Simulation summary

At the r2SCAN molecular dynamics level, one impact of a neutral 25 eV He atom on bare W(100) (incident along the normal, on a line that passes 1.63 Å from W at the top and 1.06 Å from W 1.5 Å below the top, slab at 0 K) (remark: the slab is thin for this impact; one trajectory, not a mean) shows a maximum depth d_max of He below the topmost host atom (negative above it) of 9.67 Å.
According to r2SCAN on HSE06 geometries, an Ir substitutional on Si (Ir_Si) in beta-Si3N4 (charge -2, spin 1/2, about C1 symmetry, nucleus: N with 2 Si at 1.64 Å and 1 Ir at 2.14 Å, 2.14 Å from the atom with the most spin) (remark: the ground state is unsure) has a ¹⁴N quadrupole coupling constant e²qQ/h of -1.49 MHz and an integrated spin magnetization in the atom's Voronoi volume of 0.115 electrons.
According to r²SCAN, interstitial O near the a-ZrO2/a-SiO2 interface (0.6 Å from interface 1 in a-ZrO2, bonded to 2 O for q = +2 and to 2 Si + 1 Zr for q = -2) (remark: one site in one model; includes a wider rearrangement of the stack; the defect moves or rebonds away from this site; not converged with the cell's size; its depth differs with its charge; the same calculation in HSE06 missed its lab check) has a defect effective U parameter centered on charge state 0 of 0.57 eV.
According to r2SCAN+rVV10, the etch step (*CH2)Si(CH3)3 + HF(g) + H2O(g) → *CH3 + H2O(g) + SiF(CH3)3(g) (HF breaking the last Si-C back bond, with H2O as the proton's relay) on α-cristobalite SiO2(101) with 4.9 single silanols per nm² (1.63 nm² cell) has an energy of the highest occupied state of the initial slab, referenced to vacuum of -7.14 eV, a vacuum-aligned LUMO level of the starting slab of -1.37 eV, a vacuum-referenced energy of the slab's highest occupied state after reaction and desorption of any volatile product of -7.98 eV and a vacuum-referenced energy of the slab's lowest unoccupied state after reaction and desorption of any volatile product of -1.35 eV.
According to LAK with a full core hole on r2SCAN geometries, an O atom (neighbours Ga at 1.82 Å (which has 4 O), Ga at 1.83 Å (4 O), Zn at 1.93 Å (4 O)) in amorphous Ga-Zn oxide (Ga:Zn = 1:1) (defect-free, quenched sample 5, 1 eV broadening, energy scale calibrated to ZnO's measured peak) (remark: such values missed their lab check; a learned potential made the glass) has an O K-edge onset energy (σ = 0.25 Mb) of 532.87 eV, an E_centroid (O K-edge XAS, 528–548 eV) of 538.67 eV, an energy position of peak 1 of 2 in the O K-edge X-ray absorption near-edge structure of 536.5 eV and an energy of the 2nd of 2 maxima in the oxygen K-edge X-ray absorption spectrum of 538.1 eV.
According to r2SCAN ΔSCF on r2SCAN+rVV10 geometries, an F atom (bonded to 2 Ga of the surface; one of 3 alike) of reacted NF3 (split into NO (with O from the slab, with no bond to the surface) and 3 × F (on Ga)) on bare β-Ga2O3 (010) surface (θ = 0.73 nm⁻²) (remark: its lab check passed, but had no case like this; the surface is metastable, as it has a lower form; other products may be lower) has a F 1s binding energy (referenced to the vacuum level of the adsorbate-free surface, calibrated to one measured line) of 691.18 eV.
According to HSE06-D3(BJ)//r2SCAN+rVV10 with a CCSD(T) cluster correction, the etch step (*Si)Si(OH)3 + H2O2(g) → *Si(OH) + Si(OH)4(g) (H2O2 breaking the last Si-Si back bond; once the site has reacted with 2 H2O) on Si(110) with a single hydrogen atom chemisorbed on each first-layer silicon atom (1.25 nm² supercell) (remark: r2SCAN+rVV10 missed its lab check on barriers; a lower path may exist) has an activation energy from the adsorbed state of 1.29 eV and a ΔE_TS vs. isolated reactants of 0.79 eV.
At the r²SCAN level, interstitial S (S_i) diffusion in tetragonal HfSiO4 (I4_1/amd) (path: the lowest for long-range travel along one line, charge +2) (remark: not checked against measurements) shows a lowest principal value of the elastic dipole difference, saddle point minus orientation-averaged ground state (positive = expansive) of -9.5 eV, a ΔP_2 (ΔP_1 ≤ ΔP_2 ≤ ΔP_3), principal values of the saddle-point elastic dipole minus the orientation-averaged ground-state dipole, positive = expansive of 6.5 eV and a largest principal value of the saddle-point elastic dipole tensor relative to the orientationally averaged ground-state dipole tensor (positive for lattice expansion) of 10.4 eV.
According to LAK on r2SCAN geometries, a Zn atom (neighbours O at 1.94, 1.96 and 2.05 Å; H at 1.66 Å; nearest metal Ga at 2.91 Å; 1.66 Å from the defect) at an O vacancy holding one H (charge +1; as H on metal; the missing O was bonded to 1 In and 2 Zn; nearest metals Zn at 1.9 Å, In at 1.9 Å, Zn at 1.9 Å, Ga at 3.5 Å and Ga at 3.7 Å) in amorphous oxide with a metal composition of In:Ga:Zn = 1:2:1 (remark: such values missed their lab check; a learned potential made the glass; includes a lasting rearrangement of the glass) has a C_Q(⁶⁷Zn) of 35.1 MHz and a η_Q of 0.23.
At the r²SCAN level, a Pd substitutional on Ge (Pd_Ge) in α-quartz GeO2 (P3_121) shows a minimum Pd–O interatomic distance in charge state -4 of 2.03 Å and a Pd displacement from the ideal lattice site, charge state -4 of 1.17 Å.
According to B3LYP-D4/C-PCM, the first intermediate in the aqueous cleavage of the Ge-O bond of GeF3-OSiH3 (a cluster model of SiGe's oxide) by acid hydrolysis with H3O⁺ (3 further explicit waters, etchant at 1 mol/L, associative path; at this point: adduct) has a r(Ge–O_leaving) of 1.787 Å.
At the HSE06 level, Re on Ti's site in rutile TiO2 (P42/mnm) (remark: spin-orbit coupling matters here, and is left out; less sure for a partly filled d or f shell; the host's gap is unsure) shows a (3+/2+) defect level above the top of the valence band of 2.00 eV and a (3+/2+) defect level below the bottom of the conduction band of 1.42 eV.
At the HSE06 level, a N–F defect pair (N_O–F_O) in monoclinic ZrO2 (P2_1/c) (charge -1, spin 1/2, on the O site with 4 Zr at a mean 2.21 Å and the O site with 3 Zr at a mean 2.09 Å, about C1 symmetry, nucleus: O with 4 Zr at 2.14 to 2.27 Å, 3.87 Å from the atom with the most spin) shows a smallest-magnitude principal value of the ¹⁷O hyperfine tensor of 2.32 MHz, a principal component of A(¹⁷O) with the second-largest magnitude of 2.66 MHz, a ¹⁷O principal hyperfine coupling constant (largest in magnitude) of -7.53 MHz and a core-polarization contribution to the ¹⁷O isotropic hyperfine coupling constant of 2.02 MHz.
At the PBEsol ΔSCF on r2SCAN+rVV10 geometries level, a Hf atom (in C7H12HfNO; bonded to N, O and 5 C, and to 2 O of the surface) of the adsorbed product of the step O-Hf(C5H5)(NMe2)2* + H2O → O-Hf(C5H5)(NMe2)(OH)* + HNMe2 (earlier: HfCp(NMe2)3 binds at O-H and loses NMe2 as HNMe2) on a-HfO2 with OH coverage of 6.7 nm⁻² (θ = 0.84 nm⁻²) (remark: its lab check passed, but had no case like this; one small patch, and a learned potential made the glass; its calibration, in a metal, may not carry over; the product may have lower forms; less sure for a transition metal in a compound) shows a Hf 4f7/2 binding energy (referenced to the vacuum level of the adsorbate-free surface, calibrated to one measured line) of 20.08 eV.
At the scalar-relativistic LDA level, an isolated pair of neutral Hf and Tl atoms (lowest electronic state found, relative to the separate atoms) (remark: not checked against measurements; lacks spin-orbit coupling, which matters here) shows an interaction energy at a separation of 1.2 Å of 131.9 eV, an interaction energy at a separation of 1.3 Å of 86.52 eV, an interaction energy at a separation of 1.4 Å of 57.30 eV, an interaction energy at a separation of 1.5 Å of 38.20 eV, an interaction energy at a separation of 1.6 Å of 25.04 eV and an interaction energy at a separation of 1.8 Å of 10.06 eV.
According to HSE06 on r2SCAN+rVV10 geometries, 2H-WSe2 (P63/mmc) with P on 2.08% of the Se sites (6.7×10²⁰ cm⁻³) (bulk layered crystal, periodic array of neutral dopants, at the undoped r2SCAN+rVV10 lattice, no spin-orbit coupling) (remark: not checked against measurements; the sampled k-points may miss some valleys) has an ε_v − ε_F for the undoped host with a jellium background at matched hole concentration of 0.310 eV.
According to PBEsol on HSE06 geometries, Mg on Al's site next to N on O's site in α-Al2O3 (R-3c) (charge +1, spin 1/2, about C1 symmetry, nucleus: Al with 5 O at 1.86 to 1.96 Å and 1 N at 2.06 Å, 2.06 Å from the atom with the most spin) has a ²⁷Al C_Q of 3.83 MHz and an integrated spin magnetization in the atom's Voronoi volume of -0.001 electrons.
At the HSE06 on r2SCAN geometries level, an O atom (of a hydroxyl; neighbours Zn at 2.17 Å (which has 5 O), In at 2.19 Å (5 O), In at 2.34 Å (6 O); H at 0.969 Å; 0.97 Å from the defect) at interstitial H (charge +1; as a hydroxyl; nearest metals Zn at 2.5 Å, In at 2.6 Å, In at 2.6 Å, In at 3.0 Å and Zn at 3.2 Å) in a-InZnO (In:Zn = 5:1) (remark: such values missed their lab check; a learned potential made the glass) shows a ¹⁷O C_Q of -6.19 MHz and a η_Q of 0.32.
According to PBE0-D3(BJ) on r2SCAN+rVV10 geometries, the reaction Zn-O + HF → Zn-F + H-O of one molecule with one Zn-O bond in a-Zn2SiO4 (single representative site, r(Zn–O) = 2.05 Å, 4 O on the attacked Zn, 1 Si + 2 Zn on the leaving O, angles to the bond 104°/116°) (remark: barely checked against measurements; a learned potential made the glass; other bonds change too; probably about 0.2 eV too low, to judge by coupled cluster on molecules; the search is unsure in glasses with a metal) has an energy of the activated complex relative to the free gas and the bare glass of 1.04 eV and an energy barrier relative to the most stable pre-reaction complex at the bond of 1.17 eV.
According to r²SCAN, the nearest metal to an H on metal at an O vacancy holding two H (charge 0) in a-GaZnO (Ga:Zn = 1:5) (remark: such values missed their lab check; a learned potential made the glass; most sites include a lasting rearrangement of the glass) has a mean absolute ⁶⁷Zn quadrupolar coupling constant C_Q over 10 sites where that atom is Zn of 21.9 MHz, a ⁶⁷Zn C_Q magnitude (min of 10 Zn sites) of 14.5 MHz, a maximum magnitude of the ⁶⁷Zn quadrupolar coupling constant C_Q over 10 sites where that atom is Zn of 45.0 MHz, a 1σ dispersion in the magnitude of C_Q (e²qQ/h) for ⁶⁷Zn over 10 zinc sites of 10.9 MHz, an arithmetic mean of the unsigned ⁷¹Ga quadrupole couplings C_Q (eQV_zz/h) at 6 such gallium sites of 13.8 MHz and a min abs(C_Q) of ⁷¹Ga for 6 sites with Ga as that atom of 6.7 MHz.
According to HSE06 ΔSCF on r2SCAN geometries, a metal with a share of the trapped electrons at interstitial H (charge -1; with two electrons trapped on metals) in amorphous oxide with a metal composition of In:Ga:Zn = 3:2:1 (remark: not checked against measurements; a learned potential made the glass; most sites may ionize in a larger cell; some sites include a lasting rearrangement of the glass; most sites are probably less stable than at charge +1) has a 1σ width of the In 3d core-level shift (CLS) distribution for the 45 sites where that species is In of 0.25 eV.
According to r2SCAN+rVV10, Nd-doped polar orthorhombic ZrO2 (Pca2₁) with Nd on 6.25% of cation sites and charge-compensating vacancies on 1.56% of O sites (ε = -2% (biaxial), (001) film, Zr30Nd2O63 SQS supercell, uniform P reversal, oxygen moving across the cation planes via a Pbcm structure) has a mean anion travel with respect to the cation sublattice of 0.694 Å and an effective charge per anion over the polarization reversal path of -1.97 e.
According to r2SCAN+rVV10, a near-interface Ga dangling bond with three N back-bonds at SiO2 on both polar faces of Al0.25Ga0.75N (0.6 Å into the Al0.25Ga0.75N from interface 1, the metal face, (0001), of Al0.25Ga0.75N against SiO2, total charge 0, reaction: among the atoms of Ga-H + HF, a step that breaks Ga-H and O-H and forms Al-F, Ga-O, Ga-O and H-H) (remark: one path at one site in one model; may include a change elsewhere in the stack; not checked against measurements) has an energy of the reaction's starting structure, taking the isolated uncharged passivated site plus HF in vacuum as zero of -1.41 eV and an energy of the final configuration relative to an isolated uncharged passivated centre and one HF molecule in vacuum of -0.93 eV.
According to LC-ωPBE-D3(BJ)/SMD//B3LYP-D4, Si-Si bond cleavage by aqueous HF2⁻ in the Si(OSiH3)(SiH3)2-SiH3 cluster model of silicon beneath its native oxide (3 additional explicit water molecules, 1 M etchant, associative pathway, not the lowest path found) (remark: this method missed its lab check) has an overall free-energy barrier ΔG‡ (25 °C, largest climb from the reactants or any earlier minimum) of 95.2 kJ mol⁻¹.
At the transition-state theory on PBEsol with r2SCAN+rVV10's prefactor level, one Pt adatom at the A step of Ag(111), the step with a square microfacet (remark: the same calculation in r2SCAN+rVV10 missed its lab check on barriers; the adatom is metastable, as it's lower once it enters or rearranges the surface; the prefactor is assumed, and may be tenfold off) shows a push-out rate per path for descending the step at 25 °C of 2e+10 s⁻¹ and a push-out rate per path for descending the step at 100 °C of 4.7e+10 s⁻¹.
According to LAK with a full core hole on r2SCAN geometries, an O atom (neighbours Ga at 1.86 Å (which has 4 O), Ga at 1.90 Å (5 O), Ga at 2.13 Å (5 O), Zn at 2.15 Å (3 O); 3.45 Å from the defect) at an O vacancy (charge 0; the missing O was bonded to 2 Ga and 1 Zn; nearest metals Zn at 1.6 Å, Ga at 1.7 Å, Ga at 1.7 Å, Ga at 3.2 Å and Ga at 3.7 Å) in amorphous Ga-Zn oxide (Ga:Zn = 5:1) (1 eV broadening, energy scale calibrated to ZnO's measured peak) (remark: not checked against measurements; a learned potential made the glass) has a X-ray absorption cross-section σ at O K-edge peak 1 of 2 of 1.17 Mb and an absolute height of the 2nd of 2 peaks in the oxygen K-edge absorption spectrum of 0.82 Mb.
According to ωB97M-V/SMD//B3LYP-D4, the aqueous oxidation of the Si-Ge bond of Si(GeH3)2(OH)-GeH3 (a cluster model of SiGe) by H2O2 with HCl (3 further explicit waters, etchant at 1 mol/L, its parts already together, multistep oxidation) (remark: this method missed its lab check) has an electronic energy ΔE of the prereaction complex referenced to the free reactants of -42.5 kJ mol⁻¹, an electronic energy of TS1 (Si–O bond formation and H transfer) relative to the separated reactants of -6.1 kJ mol⁻¹, an electronic energy of the adduct intermediate relative to the separated reactants of -5.6 kJ mol⁻¹ and a relative electronic energy of the product complex (separated reactants set to zero) of -504.8 kJ mol⁻¹.
According to r²SCAN, an O atom (bonded to 2 In and 2 Zn; 3.44 Å from the defect) at an O vacancy holding two H (charge +2; as one H on metal and a hydroxyl; the missing O was bonded to 4 In; nearest metals In at 1.9 Å, In at 2.0 Å, In at 2.4 Å, In at 2.6 Å and In at 3.3 Å) in amorphous In-Zn oxide (In:Zn = 2:1) (remark: such values missed their lab check; a learned potential made the glass; includes a lasting rearrangement of the glass) has a ¹⁷O C_Q of 1.78 MHz and a η_Q of 0.36.
According to r²SCAN, an In atom (with a share of the trapped electrons; neighbours O at 2.16, 2.17, 2.18 and 2.26 Å; nearest metal In at 2.92 Å; 2.58 Å from the defect) at interstitial H (charge -1; as a hydroxyl; nearest metals In at 2.6 Å, In at 2.7 Å, In at 2.7 Å, In at 2.7 Å and In at 2.9 Å) in amorphous In2O3 (remark: a learned potential made the glass; it may ionize in a larger cell; metals trap two of the electrons, and in HSE06 such forms are almost never as stable as charge +1) has a number of s electrons gained within the atom's sphere on introducing the defect of 0.12.
At the r²SCAN level, a Na substitutional on Al (Na_Al) in cubic Ga3AlP4 (P-43m) (atomically ordered alloy) (remark: this charge state isn't settled) shows a Q_Bader(Na), q = +4 of 0.79 e, a Q_Bader(Na), q = +1 of 0.79 e, a Q_Bader(Na), q = 0 of 0.79 e and a Q_Bader(Na), q = -2 of 0.78 e.
According to r²SCAN, an extra Sb atom in amorphous Ni50Ta50 (relaxed from the largest voids, mean over sites) (remark: a learned potential made the glass) has a net Bader charge on Sb in the relaxed resting position of -0.62 e, a volume assigned to antimony at rest by Bader partitioning of the charge density of 20.9 Å^3, a magnetic moment of Sb at its equilibrium site of 0 μB and a relaxed NN distance around Sb of 2.47 Å.
At the HSE06 on r2SCAN geometries level, a Zn atom (neighbours O at 2.00, 2.00, 2.02, 2.13 and 2.23 Å; nearest metal Ga at 2.99 Å; 4.88 Å from the defect) at an O vacancy holding one H (charge 0; as H on metal; the missing O was bonded to 1 Ga and 2 Zn; nearest metals Zn at 1.7 Å, Ga at 1.9 Å, Zn at 2.3 Å, Zn at 3.2 Å and Zn at 3.4 Å) in amorphous Ga-Zn oxide (Ga:Zn = 1:2) (remark: not checked against measurements; a learned potential made the glass; it may ionize in a larger cell; the isotropic part lacks core polarization; this form is never the stable one in HSE06) shows a zinc-67 isotropic hyperfine constant of 15.6 MHz, a smallest-magnitude principal value of the ⁶⁷Zn hyperfine tensor of 14.8 MHz, an intermediate-magnitude ⁶⁷Zn A-tensor principal component of 15.0 MHz and a ⁶⁷Zn hyperfine principal value (largest in magnitude) of 17.0 MHz.